First-principles data

Task: estimate the DD-PBE0 on HSE06 geometries result for Al on the Sn site paired with N on the O site (Al_Sn–N_O) in rutile SnO2 (defect charge -1, electron spin 1/2, point symmetry close to C_2v).
Answer: total net spin on aluminum atoms -0.01 electrons, total net spin on nitrogen atoms 0.94 electrons, total net spin on oxygen atoms 0.08 electrons and total net spin on tin atoms -0.01 electrons

Q: What does DD-PBE0 on HSE06 geometries give for Ti on Al's site next to Zr on Al's site in wurtzite AlN (P63mc) (charge +1, spin 1/2, about Cs symmetry)?
A: The total net spin on aluminum atoms is 0.05 electrons, the total net spin on nitrogen atoms is 0.10 electrons, the total net spin on titanium atoms is 0.80 electrons and the total net spin on zirconium atoms is 0.05 electrons.

Task: estimate the r2SCAN on HSE06 geometries result for Cl on the O site paired with Cl on the O site (Cl_O–Cl_O) in alpha-Al2O3 (R-3c) (+1 charge state, S = 1/2, symmetry close to C1) (remark: this charge is never the stable one).
Answer: total net spin on aluminum atoms 0.56 electrons, total net spin on chlorine atoms 0.00 electrons and total net spin on oxygen atoms 0.44 electrons

Q: What does PBEsol on HSE06 geometries give for Al on the Zr site paired with H in an interstitial position (Al_Zr–H_i) in m-ZrO2 (-1 charge state, S = 1/2, symmetry close to C1) (remark: this charge is never the stable one)?
A: The total net spin on aluminum atoms is 0.00 electrons, the total net spin on hydrogen atoms is 0.01 electrons, the total net spin on oxygen atoms is 0.31 electrons and the total net spin on zirconium atoms is 0.69 electrons.

Q: What does r2SCAN on HSE06 geometries give for Al on Zr's site next to W on Hf's site in HfZrO4 (Pc) (polar orthorhombic phase, Hf and Zr in alternate (001) planes, charge +2, spin 1/2, about C1 symmetry)?
A: The total net spin on aluminum atoms is -0.01 electrons, the total net spin on hafnium atoms is -0.01 electrons, the total net spin on oxygen atoms is 1.03 electrons, the total net spin on tungsten atoms is 0.00 electrons and the total net spin on zirconium atoms is -0.01 electrons.

Task: estimate the DD-PBE0 on HSE06 geometries result for Al on the Si site paired with F on the O site (Al_Si–F_O) in zircon (ZrSiO4) (net charge -1, electron spin 1/2, roughly Cs local symmetry).
Answer: total net spin on aluminum atoms 0.00 electrons, total net spin on fluorine atoms 0.04 electrons, total net spin on oxygen atoms 0.18 electrons, total net spin on silicon atoms 0.02 electrons and total net spin on zirconium atoms 0.76 electrons

Q: What does HSE06 give for Al on the Ga site paired with Cd on the Ga site (Al_Ga–Cd_Ga) in wurtzite GaN (net charge 0, electron spin 1/2, roughly Cs local symmetry)?
A: The total net spin on aluminum atoms is 0.00 electrons, the total net spin on cadmium atoms is 0.04 electrons, the total net spin on gallium atoms is -0.02 electrons and the total net spin on nitrogen atoms is 0.98 electrons.

Q: What does HSE06 give for Al on the Hf site paired with Lu on the Hf site (Al_Hf–Lu_Hf) in monoclinic HfO2 (P21/c) (-1 charge state, S = 1/2, symmetry close to C1) (remark: this charge is never the stable one)?
A: The total net spin on aluminum atoms is -0.01 electrons, the total net spin on hafnium atoms is -0.02 electrons, the total net spin on lutetium atoms is 0.01 electrons and the total net spin on oxygen atoms is 1.02 electrons.

Task: estimate the HSE06 result for Al on the Mg site paired with Sc on the Mg site (Al_Mg–Sc_Mg) in MgO (Fm-3m) (defect charge +1, electron spin 1/2, point symmetry close to C_2v).
Answer: total net spin on aluminum atoms 0.01 electrons, total net spin on magnesium atoms 0.10 electrons, total net spin on oxygen atoms 0.20 electrons and total net spin on scandium atoms 0.68 electrons

Task: estimate the DD-PBE0 on HSE06 geometries result for a substitutional Al impurity paired with a substitutional O impurity (Al_C–O_C) in cubic diamond (C) (-2 charge state, S = 1/2, symmetry close to C1).
Answer: total net spin on aluminum atoms 0.01 electrons, total net spin on carbon atoms 0.88 electrons and total net spin on oxygen atoms 0.12 electrons

Task: estimate the r2SCAN on HSE06 geometries result for Al on the Ge site paired with Y on the Ge site (Al_Ge–Y_Ge) in α-quartz GeO2 (-1 charge state, S = 1/2, symmetry close to C1).
Answer: total net spin on aluminum atoms -0.01 electrons, total net spin on germanium atoms 0.00 electrons, total net spin on oxygen atoms 1.02 electrons and total net spin on yttrium atoms 0.00 electrons